[MACE-MPA-0 (machine-learned potential)] hexagonal BaPdSn (P63/mmc, no. 194) (remark: without LO-TO splitting): maximum zone-center phonon frequency (no LO-TO splitting) = 157 cm^-1